{"formula": "Σ3 (112)[1-10] symmetric tilt grain boundary in fcc Ir", "xc": "PBEsol + Landauer transport", "remark": "the same calculation in r2SCAN missed its lab check", "RA [fΩ m²]": 0.567, "mean reflection coefficient for electrons [%]": 53.3, "areal Landauer conductance [×10¹⁵ S/m²]": 0.9393}